Computed values

Co2Fe8Ga [C2/m, #12] by r2SCAN meta-GGA → average atomic basin volume of iron from Bader analysis 11.6 Å^3, average atomic basin volume of cobalt from Bader analysis 11.8 Å^3, average atomic basin volume of gallium from Bader analysis 13.3 Å^3